DFT results

When Al1 Ga1 N2 (P4/mmm) (+0.75% uniaxial strain along [110]) is calculated with PBEsol, the mean transverse strain is -0.208 %.